{"formula": "tetragonal SrHBr", "sg": "P4/nmm", "xc": "GLLB-SC", "electron effective mass m* [m₀]": 0.55}
{"formula": "MoTeSe", "sg": "C2/m", "case": "sheet, 2 layers", "xc": "GLLB-SC", "remark": "doubtful", "electron effective mass m* [m₀]": 0.65}
{"formula": "monoclinic Al6As2PSb3", "sg": "Cm", "xc": "optB88-vdW", "electron effective mass m* [m₀]": 0.11}
{"formula": "rhombohedral AlInN2 (aluminum indium nitride)", "sg": "R3m", "xc": "DFT-PBE", "electron effective mass m* [m₀]": 0.14}